Simulation summary

We ran optB88-vdW//r2SCAN+rVV10 on the reaction [C2H3O2]* + Ru(acac)2(CO)2 → [C2H3O2]Ru(acac)2(CO)* + CO (Ru(acac)2(CO)2 = bis(acetylacetonato)dicarbonylruthenium) at a full inhibitor layer of acetic acid (bound by AcOH + OH* → C2H3O2* + H2O; 3.4 per nm²), less one molecule per cell, on amorphous SiO$_{2}$ with 4.1×10¹⁴ OH/cm² (1.45 nm² cell) (remark: not checked against measurements; an unconfirmed saddle; one patch of a glass that a learned potential made; the slab has a lower form) and found that its apparent activation energy relative to the separated reactants is 1.29 eV and its activation barrier from the adsorbed state is 2.57 eV.

We ran optB88-vdW//r2SCAN+rVV10 on the reaction C6H13S* + H2 → HexSH + H* at a full inhibitor layer of hexanethiol (bound by HexSH + OH* → C6H13S* + H2O; 4.5 per nm²) on amorphous Al2O3 with 7.2 OH per nm² (1.11 nm² cell) (remark: r2SCAN+rVV10 missed its lab check on layers' densities and losses; one patch of a glass that a learned potential made; the slab has a lower form) and found that its apparent activation energy relative to the separated reactants is 1.78 eV and its net reaction energy with reactants and products at infinite separation is 1.58 eV.

When the reaction MoO2Cl2 → MoO2Cl2* (between the inhibitors) at a full inhibitor layer of butanethiol (bound by BuSH → C4H9S* + ½ H2; 5.7 per nm²), less one molecule per cell, on clean Ru(0001) surface (1.57 nm² cell) is calculated with optB88-vdW//r2SCAN+rVV10 (remark: not checked against measurements; the top may be a constrained point on the way into the layer), the apparent activation energy relative to the separated reactants is -0.55 eV.

When the reaction Si-Si + H2O → Si-OH + H-Si of one molecule with one Si-Si bond in amorphous hydrogenated silicon carbide (a-SiC:H) containing 42 at.% hydrogen (Si$_{40}$C$_{44}$H$_{60}$ model) (at one 2.4 Å bond picked as typical, with the attacked Si bonded to 1 H, 1 C and 2 Si, and the leaving Si to 3 C and 1 Si at angles of 89°, 111° and 119° to the bond) is calculated with rev-vdW-DF2 on r2SCAN+rVV10 geometries (remark: barely checked against measurements; the glass is a bond-switching model; probably about 0.2 eV too low, to judge by coupled cluster on molecules), the saddle-point energy (isolated molecule + pristine glass taken as zero) is 2.78 eV and the reaction barrier measured from the molecule's most stable state beside the bond is 3.21 eV.

When the reaction [C8H17O3P]H* + RuO4 → [C8H17O3P]ORuO2(OH)* at a full inhibitor layer of octylphosphonic acid (bound by OctPO3H2 + NH2* → PC8H18O3* + NH3; 4.3 per nm²), less one molecule per cell, on amorphous Si$_{3}$N$_{4}$ with surface densities of 4.3 NH$_{2}$ and 4.3 NH per nm² (1.16 nm² cell) is calculated with optB88-vdW//r2SCAN+rVV10 (remark: not checked against measurements; an unconfirmed saddle; its edge-sharing tetrahedra may be unusually reactive; one patch of a glass that a learned potential made; the reference layer relaxed to a lower form; the slab has a lower form), the apparent activation energy relative to the separated reactants is 0.59 eV and the activation barrier from the adsorbed state is 1.05 eV.

We ran rev-vdW-DF2//r2SCAN+rVV10 on the reaction O-H* + Hf(NMe2)4 → O-Hf(NMe2)3* + HNMe2 (Hf(NMe2)4 = tetrakis(dimethylamido)hafnium) at a full inhibitor layer of (dimethylamino)trimethylsilane (bound by SiMe3(NMe2) + H* → SiC3H9* + C2H7N; 3.9 per nm²), less one molecule per cell, on amorphous Ta2O5 with 4.7 OH per nm² (1.27 nm² cell) (remark: not checked against measurements; an unconfirmed saddle; one patch of a glass that a learned potential made; the slab has a lower form) and found that its apparent activation energy relative to the separated reactants is -0.25 eV and its activation barrier from the adsorbed state is 0.31 eV.

We ran optB88-vdW//r2SCAN+rVV10 on the reaction Ru(tmm)(CO)3 → Ru(CO)3* + tmm* (Ru(tmm)(CO)3 = tricarbonyl(trimethylenemethane)ruthenium) at a full inhibitor layer of butanethiol (bound by BuSH → C4H9S* + H*; 5.1 per nm²) on pristine C54-TiSi$_{2}$(001) (1.57 nm² cell) (remark: not checked against measurements; a surface atom is drawn up, over an unknown barrier; from a constrained structure, not a true saddle; its electronic state is in doubt; other bonds change too; the slab has a lower form) and found that its apparent activation energy relative to the separated reactants is 2.86 eV, its activation barrier from the adsorbed state is 3.42 eV and its inhibitor-induced shift in transition-state energy (inhibited minus uninhibited surface, each at its best site) is 5.29 eV.

When the reaction Ru(EtCp)2 → C14H17Ru* + H* (by C-H scission; Ru(EtCp)2 = bis(ethylcyclopentadienyl)ruthenium) at a full inhibitor layer of pyrrole (bound by pyrrole → C4H4N* + ½ H2; 4.0 per nm²) on clean Cu(111) surface (1.48 nm² cell) is calculated with rev-vdW-DF2//r2SCAN+rVV10 (remark: not checked against measurements), the apparent activation energy relative to the separated reactants is 1.08 eV, the activation barrier from the adsorbed state is 2.00 eV and the inhibitor-induced shift in transition-state energy (inhibited minus uninhibited surface, each at its best site) is 0.74 eV.

We ran r2SCAN+rVV10 on the reaction Si-CH3 + HBr → Si-Br + CH4 of one molecule with one Si-CH3 bond in hydrogenated amorphous silicon carbon nitride (SiCN:H) with 39 at.% H (model composition Si$_{36}$N$_{22}$C$_{28}$H$_{54}$) (lowest found in a search over such bonds) (remark: barely checked against measurements; the glass is a bond-switching model; probably about 0.2 eV too low, to judge by coupled cluster on molecules; a higher saddle may lie on the way) and found that its saddle-point energy (isolated molecule + pristine glass taken as zero) is 0.42 eV.

When the reaction O-H* + MoO2Cl2 → O-MoO2Cl* + HCl at a full inhibitor layer of acetylacetone (enol) (bound by Hacac + OH* → C5H7O2* + H2O; 3.0 per nm²) on m-ZrO$_{2}$($\bar{1}$11) hydroxylated with 4.5 bridging OH nm⁻² (1.33 nm² cell) is calculated with HSE06-D3(BJ)//r2SCAN+rVV10 (remark: not checked against measurements), the apparent activation energy relative to the separated reactants is 0.36 eV, the activation barrier from the adsorbed state is 1.19 eV, the inhibitor-induced shift in transition-state energy (inhibited minus uninhibited surface, each at its best site) is 2.69 eV, the ΔE$_{r}$ for forming the adsorbed products from the non-interacting reactants is -0.59 eV and the net reaction energy with reactants and products at infinite separation is -0.08 eV.

We ran r2SCAN on r2SCAN+rVV10 geometries on the reaction Si-O + HF → Si-F + H-O of one molecule with one Si-O bond in borosilicate glass with four B to 15 Si (modelled as Si30B8O72) (at one 1.62 Å bond picked for a low transition state, with the attacked Si bonded to 4 O, and the leaving O to 2 Si at an angle of 130° to the bond) (remark: barely checked against measurements; the glass is a bond-switching model; probably about 0.2 eV too low, to judge by coupled cluster on molecules; the attacked bond doesn't fully break) and found that its saddle-point energy (isolated molecule + pristine glass taken as zero) is 0.74 eV and its reaction barrier measured from the molecule's most stable state beside the bond is 1.09 eV.

We ran rev-vdW-DF2 on r2SCAN+rVV10 geometries on the reaction Si-H + HF → Si-F + H2 of one molecule with one Si-H bond in silicon-rich hydrogenated amorphous silicon nitride (SiN:H) with 13% H (modelled as Si52N56H16) (at one 1.48 Å bond picked as typical, with the attacked Si bonded to 1 H, 2 N and 1 Si, and the leaving H to 1 Si) (remark: barely checked against measurements; the glass is a bond-switching model; probably about 0.2 eV too low, to judge by coupled cluster on molecules) and found that its saddle-point energy (isolated molecule + pristine glass taken as zero) is 1.30 eV and its reaction barrier measured from the molecule's most stable state beside the bond is 2.04 eV.

When the etch step (*NH)2(*O)Si(OH) + HCl(g) → (*NH)(*O)SiCl(OH) + *NH2 (HCl breaking the Si-N back bond) on amorphous Si2N2O with 1.7 NH2, 3.4 OH and 3.4 NH per nm² (at the Si that starts bonded to O at 1.62, O at 1.66, N at 1.70 and N at 1.73 Å, whose 1.73 Å bond breaks, 1.18 nm² cell) is calculated with RPBE//r2SCAN+rVV10 (remark: r2SCAN+rVV10 missed its lab check on barriers; a higher saddle may lie on the way; its edge-sharing tetrahedra may be unusually reactive; one patch of a glass that a learned potential made; one site of one small amorphous model; the saddle covers only a later part of the step; the surface is metastable, as it has a lower form), the E$_{TS}$ (relative to separated reactants) is 0.52 eV.

We ran HSE06-D3(BJ)//r2SCAN+rVV10 on the reaction O-H* + SiCl4 → O-SiCl3* + HCl (first ligand exchange) on hydroxylated anatase TiO$_{2}$(001) with 4.7 terminal OH/nm² (1.28 nm² cell) (remark: r2SCAN+rVV10 missed its lab check on barriers; a lower path may exist; the saddle covers only part of the step) and found that its TS energy vs. separated reactants is 0.14 eV and its ΔE‡_rev (adsorbed products) is 1.12 eV.

When the ligand transfer F* + AlCl(CH3)2 → Cl* + AlF(CH3)2, which hands Cl to a top Hf atom (originally bonded to 6 F) on amorphous HfF4 (1.39 nm² cell) is calculated with RPBE//r2SCAN+rVV10 (remark: r2SCAN+rVV10 missed its lab check on barriers; a barrierless path may exist; a lower path may exist; much of the barrier may be the way back from a partly reacted state; one site of one small amorphous model), the E$_{TS}$ relative to the separated reactants is 0.23 eV and the barrier for the reverse step, starting from the adsorbed products is 0.47 eV.

We ran r2SCAN on r2SCAN+rVV10 geometries on the reaction P=O + HF → P(F)-OH of one molecule with one P=O bond in BPSG dielectric containing three boron and two phosphorus atoms per 14 silicon atoms (represented by Si$_{28}$B$_{6}$P$_{4}$O$_{75}$) (at one 1.45 Å bond picked as typical, with the attacked P bonded to O at 1.45, O at 1.54, O at 1.57 and O at 1.60 Å, and the double bond's O to 1 P) (remark: barely checked against measurements; the glass is a bond-switching model; other bonds change too; probably about 0.2 eV too low, to judge by coupled cluster on molecules; the highest of 2 saddles) and found that its saddle-point energy (isolated molecule + pristine glass taken as zero) is 0.43 eV and its reaction barrier measured from the molecule's most stable state beside the bond is 0.57 eV.

We ran HSE06-D3(BJ)//r2SCAN+rVV10 on the reaction BH3(g) → BH2* + H* (dissociative adsorption; BH2 goes to the As atom and H to the Si atom) at the two atoms of one dimer (bare Si and bare As) on clean Si(001)-(2×1) (2.36 nm² cell) (remark: r2SCAN+rVV10 missed its lab check on barriers; a barrierless path may exist; a higher saddle may lie on the way; its electronic state is in doubt; the saddle may be that of another motion) and found that its TS energy vs. separated reactants is -0.90 eV.

We ran r2SCAN+rVV10 on the reaction Mo(NtBu)2(NMe2)2 → Mo(NtBu)2(NMe2)* + NMe2* (Mo(NtBu)2(NMe2)2 = bis(tert-butylimido)bis(dimethylamido)molybdenum) at a full inhibitor layer of 3-hexyne (bound by hexyne → C6H9* + ½ H2; 3.3 per nm²), less one molecule per cell, on clean Mo(110) surface (1.54 nm² cell) (remark: not checked against measurements; from a constrained structure, not a true saddle) and found that its apparent activation energy relative to the separated reactants is 1.79 eV, its activation barrier from the adsorbed state is 2.73 eV and its inhibitor-induced shift in transition-state energy (inhibited minus uninhibited surface, each at its best site) is 6.45 eV.

When the reaction [C2H3O2]* + Ru(tmm)(CO)3 → [C2H3O2]Ru(tmm)(CO)2* + CO (Ru(tmm)(CO)3 = tricarbonyl(trimethylenemethane)ruthenium) at a full inhibitor layer of acetic acid (bound by AcOH + OH* → C2H3O2* + H2O; 3.4 per nm²), less one molecule per cell, on amorphous WO3 with 4.1 OH per nm² (a model of tungsten's native oxide) (1.46 nm² cell) is calculated with optB88-vdW//r2SCAN+rVV10 (remark: not checked against measurements; an unconfirmed saddle; one patch of a glass that a learned potential made), the apparent activation energy relative to the separated reactants is 1.07 eV and the activation barrier from the adsorbed state is 2.02 eV.

When the reaction P-O + H2O → P-OH + H-O of one molecule with one P-O bond in phosphosilicate glass with one P to eight Si (modelled as Si32P4O74) (at one 1.57 Å bond picked as typical, with the attacked P bonded to 4 O, and the leaving O to 1 P and 1 Si at an angle of 132° to the bond) is calculated with r2SCAN+rVV10 (remark: barely checked against measurements; the glass is a bond-switching model; probably about 0.2 eV too low, to judge by coupled cluster on molecules; the highest of 2 saddles; the H passes by way of another atom; a higher saddle may lie on the way), the saddle-point energy (isolated molecule + pristine glass taken as zero) is 1.47 eV and the reaction barrier measured from the molecule's most stable state beside the bond is 2.15 eV.

When the reaction [C2H3O2]* + HfCl4 → Cl* + [C2H3O2]HfCl3* at a full inhibitor layer of acetic acid (bound by AcOH → C2H3O2* + ½ H2; 7.4 per nm²), less one molecule per cell, on clean W(110) surface (1.48 nm² cell) is calculated with optB88-vdW//r2SCAN+rVV10 (remark: not checked against measurements), the apparent activation energy relative to the separated reactants is 0.76 eV, the activation barrier from the adsorbed state is 1.23 eV and the ΔE$_{r}$ for forming the adsorbed products from the non-interacting reactants is 0.52 eV.

When the reaction Si-F + HBr → Si-Br + HF of one molecule with one Si-F bond in fluorosilicate glass (SiOF) with 7% F (modelled as Si36F8O68) (at one 1.58 Å bond picked as typical, with the attacked Si bonded to F at 1.58, O at 1.60, O at 1.60 and O at 1.63 Å, and the leaving F to 1 Si) is calculated with rev-vdW-DF2 on r2SCAN+rVV10 geometries (remark: barely checked against measurements; the glass is a bond-switching model; probably about 0.2 eV too low, to judge by coupled cluster on molecules), the saddle-point energy (isolated molecule + pristine glass taken as zero) is 1.58 eV and the reaction barrier measured from the molecule's most stable state beside the bond is 1.67 eV.

When the reaction [C4H9O3P]H* + HfCl4 → [C4H9O3P]HfCl3* + HCl at a full inhibitor layer of butylphosphonic acid (bound by BuPO3H2 + OH* → PC4H10O3* + H2O; 5.6 per nm²), less one molecule per cell, on Cu2O(100) with 5.6 bridging OH per nm² (a model of copper's native oxide) (1.43 nm² cell) is calculated with optB88-vdW//r2SCAN+rVV10 (remark: not checked against measurements; from a constrained structure, not a true saddle; the reference layer relaxed to a lower form), the apparent activation energy relative to the separated reactants is 0.93 eV and the activation barrier from the adsorbed state is 1.62 eV.

When the reaction Si-O + H2O → Si-OH + H-O of one molecule with one Si-O bond in Si$_{30}$C$_{10}$O$_{55}$H$_{30}$ supercell representing OSG (SiCOH) with 1 terminal methyl per 3 Si (at one 1.63 Å bond picked for a low product, with the attacked Si bonded to 3 O and 1 C, and the leaving O to 2 Si at an angle of 151° to the bond) is calculated with r2SCAN+rVV10 (remark: barely checked against measurements; the glass is a bond-switching model; probably about 0.2 eV too low, to judge by coupled cluster on molecules), the saddle-point energy (isolated molecule + pristine glass taken as zero) is 0.98 eV and the reaction barrier measured from the molecule's most stable state beside the bond is 0.99 eV.